Simulation summary

Task: estimate the r²SCAN molecular dynamics result for a recoiling O atom in SiO2 (α-quartz structure, bonded to 2 Si, 180-atom cell at 0 K, kicked about 3° off the line of one of its bonds, towards that neighbour, 3° from pointing at a bonded neighbour, 71° from the c axis, on a line that passes 0.1 Å from the Si atom 1.6 Å ahead, one trajectory after a recoil of 51.4 eV) (remark: the pseudopotentials are a few % off in the closest collision).
Answer: primary knock-on atom (PKA) kinetic energy Ek at a simulation time of 27.94 fs 3.84 eV, primary knock-on atom (PKA) kinetic energy Ek at a simulation time of 41.18 fs 1.49 eV, primary knock-on atom (PKA) kinetic energy Ek at a simulation time of 63.21 fs 0.84 eV, primary knock-on atom (PKA) kinetic energy Ek at a simulation time of 93.91 fs 0.09 eV, primary knock-on atom (PKA) kinetic energy Ek at a simulation time of 141.69 fs 0.17 eV and primary knock-on atom (PKA) kinetic energy Ek at a simulation time of 209.75 fs 0.05 eV

Q: What does r²SCAN molecular dynamics give for the S primary knock-on atom (PKA) in WS₂ (2H polytype, bonded to 3 W, 150-atom supercell at 0 K, r2SCAN+rVV10 lattice, recoil along [0.7 0.3 -1 0.48], 31° off a bond direction, passing 0.8 Å from the S atom 4.4 Å ahead, single trajectory at 56.3 eV recoil)?
A: The primary knock-on atom (PKA) kinetic energy Ek at a simulation time of 3.71 fs is 50.68 eV, the primary knock-on atom (PKA) kinetic energy Ek at a simulation time of 5.7 fs is 41.51 eV, the primary knock-on atom (PKA) kinetic energy Ek at a simulation time of 7.94 fs is 31.41 eV, the primary knock-on atom (PKA) kinetic energy Ek at a simulation time of 12.21 fs is 28.03 eV, the primary knock-on atom (PKA) kinetic energy Ek at a simulation time of 17.41 fs is 27.71 eV and the primary knock-on atom (PKA) kinetic energy Ek at a simulation time of 26.64 fs is 14.11 eV.

Q: What does r²SCAN molecular dynamics give for the O primary knock-on atom (PKA) in Si₂N₂O (sinoite structure with c < b < a, coordination 2 Si, 200-atom supercell at 0 K, recoil ≈3° away from [001], 79° from the nearest bond vector, path missing the O atom 4.8 Å ahead by 0.2 Å, one trajectory with a 17.2 eV recoil) (remark: may be off, as a trajectory didn't conserve energy well)?
A: The primary knock-on atom (PKA) kinetic energy Ek at a simulation time of 314.87 fs is 0.30 eV.

Task: estimate the r²SCAN molecular dynamics result for the O primary knock-on atom (PKA) in HfO₂ (baddeleyite, monoclinic, a < b < c, β = 99°, PKA with 4 Hf nearest bonded neighbours, 192 atoms, 0 K, PKA [-0.2 -0.29 -1], angle to a bonded-neighbour direction 33°, impact parameter 0.9 Å relative to the O atom 2.5 Å ahead, ER = 42.8 eV, single trajectory).
Answer: primary knock-on atom (PKA) kinetic energy Ek at a simulation time of 313.28 fs 0.01 eV, primary knock-on atom (PKA) kinetic energy Ek at a simulation time of 469.72 fs 0.05 eV and primary knock-on atom (PKA) kinetic energy Ek at a simulation time of 702.22 fs 0.01 eV

Task: estimate the r²SCAN molecular dynamics result for the Te primary knock-on atom (PKA) in Sb₂Te₃ (tetradymite, CN = 3 (Sb), 140-atom cell, T = 0 K, r2SCAN+rVV10 cell parameters, knock-on direction ≈3° off [11-20] and 42° off the line to a bonded neighbour, straight path missing the Te atom 4.3 Å ahead by 0.2 Å, E_PKA = 8.29 eV, single trajectory).
Answer: primary knock-on atom (PKA) kinetic energy Ek at a simulation time of 8.04 fs 8.13 eV, primary knock-on atom (PKA) kinetic energy Ek at a simulation time of 11.25 fs 7.97 eV, primary knock-on atom (PKA) kinetic energy Ek at a simulation time of 17.78 fs 7.46 eV, primary knock-on atom (PKA) kinetic energy Ek at a simulation time of 24.56 fs 6.68 eV, primary knock-on atom (PKA) kinetic energy Ek at a simulation time of 35.59 fs 5.28 eV and primary knock-on atom (PKA) kinetic energy Ek at a simulation time of 52.42 fs 4.03 eV

Q: What does r²SCAN molecular dynamics give for the Al primary knock-on atom (PKA) in AlSb [F-43m, no. 216] (E_recoil = 9.95 eV, single run, T = 0 K, N = 144 atoms, CN = 4 (Sb), PKA direction [-1 1 0.2], 43° off the PKA→Sb bond vector, impact parameter b = 0.6 Å to Al 4.3 Å ahead)?
A: The primary knock-on atom (PKA) kinetic energy Ek at a simulation time of 3.98 fs is 9.53 eV, the primary knock-on atom (PKA) kinetic energy Ek at a simulation time of 5.35 fs is 9.22 eV, the primary knock-on atom (PKA) kinetic energy Ek at a simulation time of 8.15 fs is 8.36 eV, the primary knock-on atom (PKA) kinetic energy Ek at a simulation time of 11.1 fs is 7.34 eV, the primary knock-on atom (PKA) kinetic energy Ek at a simulation time of 15.92 fs is 6.18 eV and the primary knock-on atom (PKA) kinetic energy Ek at a simulation time of 24.42 fs is 6.24 eV.

Task: estimate the r²SCAN molecular dynamics result for the N primary knock-on atom (PKA) in GaN [P6₃mc, no. 186] (wurtzite phase, primary knock-on atom with 4 Ga nearest neighbors, 192-atom simulation cell, T = 0 K, initial velocity along [-0.37 1 -0.63 0.32], 20° from the vector to a nearest neighbor, aimed 0.7 Å wide of the Ga atom 1.8 Å ahead, one 29.7 eV recoil event).
Answer: primary knock-on atom (PKA) kinetic energy Ek at a simulation time of 293.3 fs 0.12 eV and primary knock-on atom (PKA) kinetic energy Ek at a simulation time of 438.9 fs 0.47 eV

Q: What does r²SCAN molecular dynamics give for the B primary knock-on atom (PKA) in BN (hexagonal BN structure, atom with 3 N neighbours, 192 atoms at 0 K, lattice from r2SCAN+rVV10, recoil direction [1 -0.49 -0.51 -0.02] (31° from a bond), passing 0.1 Å from the B atom 2.5 Å along the path, one run with a 67.5 eV recoil)?
A: The primary knock-on atom (PKA) kinetic energy Ek at a simulation time of 258.15 fs is 0.11 eV.